DFT results

Calculations on InGaSeS (P63mc) with rev-vdW-DF2 yield a ρ_calc of 4.74 g cm⁻³ and a formation energy ΔE_cp relative to the most competing phases of 36 meV per atom.

Calculations on Na2Ba2P (P-3m1, No. 164) with optB86b-vdW yield a computed electronic band gap of 0.00 eV.

With r²SCAN, we obtain for Cs2LiSbS4 (C2) a largest e_33 over all crystal orientations of 0.17 C m⁻², a hydrostatic piezoelectric strain constant of 2.5 pC/N and a lowest eigenvalue of the piezoelectric strain tensor d_3jk (field along polar axis 3) of -4.8 pC/N.

With r²SCAN, we obtain for NaCa2AsTe4 (Cm, No. 8) a ΔE_f of -1.11 eV/atom.